Computed values

According to r²SCAN with semicore states, an O atom (bonded to 2 In and 2 Zn at 1.96 to 2.20 Å) in amorphous InZnO_x (In/Zn = 1/2) (non-defective cell, melt-quench realization 2) (remark: such values missed their lab check; a learned potential made the glass) has an oxygen-17 quadrupolar coupling C_Q of 1.76 MHz.
At the DFT (r2SCAN) level, an O atom (of a hydroxyl; neighbours Ga at 1.92 Å (which has 5 O), Ga at 2.04 Å (5 O), In at 2.55 Å (6 O); H at 0.991 Å; 0.99 Å from the defect) at interstitial H (charge -1; as a hydroxyl; nearest metals Ga at 2.4 Å, Ga at 2.5 Å, In at 2.6 Å, Ga at 2.7 Å and In at 2.9 Å) in amorphous oxide with a metal composition of In:Ga:Zn = 1:4:1 (remark: such values missed their lab check; a learned potential made the glass; metals trap two of the electrons, and in HSE06 such forms are almost never as stable as charge +1; includes a lasting rearrangement of the glass; the sign means little, as η is near 1) shows an oxygen-17 quadrupolar coupling C_Q of 4.54 MHz and a quadrupole asymmetry parameter η of 0.99.
At the HSE06 on r²SCAN geometries level, an O atom (bonded to 1 In and 2 Ga at 1.82 to 2.20 Å) in amorphous oxide with a metal composition of In:Ga:Zn = 2:2:1 (non-defective cell, melt-quench realization 1) (remark: such values missed their lab check; a learned potential made the glass) shows an oxygen-17 quadrupolar coupling C_Q of 5.75 MHz.
At the DFT (r2SCAN) level, an O atom (bonded to 1 In, 1 Ga and 1 Zn; 2.54 Å from the defect) at an O vacancy holding two H (charge +2; as one H on metal and a hydroxyl; the missing O was bonded to 2 In, 1 Ga and 1 Zn; nearest metals Ga at 1.7 Å, In at 2.2 Å, Zn at 2.6 Å, In at 2.7 Å and Ga at 3.7 Å) in amorphous oxide with a metal composition of In:Ga:Zn = 1:3:2 (remark: such values missed their lab check; a learned potential made the glass) shows an oxygen-17 quadrupolar coupling C_Q of 5.01 MHz and a quadrupole asymmetry parameter η of 0.19.
At the r²SCAN with semicore states level, an O atom (bonded to 2 Ga and 2 Zn at 1.96 to 2.13 Å) in amorphous Ga-Zn oxide (Ga:Zn = 2:1) (defect-free, quenched sample 2) (remark: such values missed their lab check; a learned potential made the glass) shows an oxygen-17 quadrupolar coupling C_Q of -2.93 MHz.
At the DFT (r2SCAN) level, an O atom (bonded to 1 In and 2 Ga at 1.80 to 2.09 Å) in amorphous In-Ga oxide (In:Ga = 1:1) (defect-free, quenched sample 1) (remark: such values missed their lab check; a learned potential made the glass) shows an oxygen-17 quadrupolar coupling C_Q of 2.96 MHz and a quadrupole asymmetry parameter η of 0.86.
According to r²SCAN with semicore states, an O atom (bonded to 2 In and 2 Zn at 1.99 to 2.18 Å) in low-density non-crystalline InGaZnO₄ (mass density 4.75 g/cm³) (non-defective cell, melt-quench realization 7) (remark: such values missed their lab check; a learned potential made the glass) has an oxygen-17 quadrupolar coupling C_Q of 2.63 MHz.
According to r²SCAN with semicore states, an O atom (bonded to 1 In, 1 Ga and 2 Zn at 1.94 to 2.11 Å) in amorphous oxide with a metal composition of In:Ga:Zn = 1:1:4 (non-defective cell, melt-quench realization 1) (remark: such values missed their lab check; a learned potential made the glass) has an oxygen-17 quadrupolar coupling C_Q of 2.55 MHz.
According to HSE06 on r²SCAN geometries, an O atom (bonded to 3 In and 1 Ga at 1.98 to 2.29 Å) in amorphous In-Ga-Zn oxide (In:Ga:Zn = 4:1:1) (defect-free, quenched sample 4) (remark: such values missed their lab check; a learned potential made the glass) has an oxygen-17 quadrupolar coupling C_Q of -1.77 MHz.
According to LAK on r²SCAN geometries, an O atom (bonded to 1 In and 2 Ga; 3.19 Å from the defect) at interstitial H (charge +1; as a hydroxyl; nearest metals Ga at 2.4 Å, Ga at 2.4 Å, Ga at 2.7 Å, Ga at 2.8 Å and Ga at 3.2 Å) in amorphous In-Ga-Zn oxide (In:Ga:Zn = 1:2:1) (remark: such values missed their lab check; a learned potential made the glass; includes a lasting rearrangement of the glass) has an oxygen-17 quadrupolar coupling C_Q of 5.00 MHz.
According to DFT (r2SCAN), an O atom (bonded to 2 In, 1 Ga and 1 Zn; 3.89 Å from the defect) at an O vacancy holding one H (charge +1; as H on metal; the missing O was bonded to 3 In and 1 Ga; nearest metals In at 1.9 Å, In at 2.2 Å, In at 2.6 Å, Ga at 2.7 Å and In at 3.8 Å) in amorphous oxide with a metal composition of In:Ga:Zn = 3:2:1 (remark: such values missed their lab check; a learned potential made the glass) has an oxygen-17 quadrupolar coupling C_Q of -2.73 MHz and a quadrupole asymmetry parameter η of 0.57.
According to LAK on r²SCAN geometries, an O atom (bonded to 1 In, 2 Ga and 1 Zn at 1.83 to 2.25 Å) in amorphous In-Ga-Zn oxide (In:Ga:Zn = 2:1:1) (defect-free, quenched sample 6) (remark: such values missed their lab check; a learned potential made the glass) has an oxygen-17 quadrupolar coupling C_Q of 3.37 MHz.
According to DFT (r2SCAN), an O atom (bonded to 3 In and 1 Zn; 2.72 Å from the defect) at an O vacancy holding two H (charge +2; as one H on metal and a hydroxyl; the missing O was bonded to 4 In and 1 Zn; nearest metals Zn at 2.0 Å, In at 2.3 Å, In at 2.6 Å, In at 2.7 Å and In at 2.8 Å) in amorphous InZnO_x (In/Zn = 5/1) (remark: such values missed their lab check; a learned potential made the glass) has an oxygen-17 quadrupolar coupling C_Q of 1.12 MHz and a quadrupole asymmetry parameter η of 0.16.
According to r²SCAN with semicore states, an O atom (bonded to 4 In at 2.09 to 2.22 Å) in amorphous oxide with a metal composition of In:Ga:Zn = 10:1:1 (non-defective cell, melt-quench realization 2) (remark: such values missed their lab check; a learned potential made the glass) has an oxygen-17 quadrupolar coupling C_Q of 1.72 MHz.
According to LAK on r²SCAN geometries, an O atom (bonded to 2 In and 1 Zn; 3.11 Å from the defect) at interstitial H (charge +1; as a hydroxyl; nearest metals Zn at 2.4 Å, In at 2.5 Å, In at 2.7 Å, Ga at 3.0 Å and In at 3.0 Å) in amorphous In-Ga-Zn oxide (In:Ga:Zn = 3:1:2) (remark: such values missed their lab check; a learned potential made the glass) has an oxygen-17 quadrupolar coupling C_Q of 4.25 MHz.
According to LAK on r²SCAN geometries, an O atom (bonded to 2 In and 2 Ga at 1.83 to 2.24 Å) in amorphous InGaO_x (In/Ga = 1/2) (non-defective cell, melt-quench realization 2) (remark: such values missed their lab check; a learned potential made the glass) has an oxygen-17 quadrupolar coupling C_Q of -2.41 MHz.